Computed values

HSE06 on r2SCAN geometries run on InGaZnO₄ in the amorphous phase, O atom (bonded to 4 Zn; 2.90 Å from the defect) at an O vacancy holding two H (charge 0; as two H on metals; the missing O was bonded to 3 In and 1 Zn; nearest metals In at 2.1 Å, In at 2.3 Å, Zn at 2.3 Å, In at 2.4 Å and Zn at 2.9 Å) (remark: such values missed their lab check; a learned potential made the glass; includes a lasting rearrangement of the glass) finished: nuclear quadrupole coupling constant C_Q of ¹⁷O = 3.00 MHz
r2SCAN+rVV10 run on hydroxylated α-Al₂O₃(0001) with a bridging OH density of 15.3 nm⁻², band of the C-C stretch of CH bonded to two C and Hf (mixed with the bend of CH bonded to two C and Hf; the 2nd highest in wavenumber of 4 such; 2 modes per cell) at the reacting site after the step O-H* + Hf(MeCp)2Me(OMe) → O-Hf(MeCp)2(OMe)* + CH4, computational cell 1.4 nm² in area (remark: such values missed their lab check in r2SCAN+rVV10; the product may have lower forms) finished: harmonic band position averaged over modes with intensities as weights = 1406 1/cm, harmonic wavenumber ν̃ of the deuterated analogue (D instead of H) = 1373 1/cm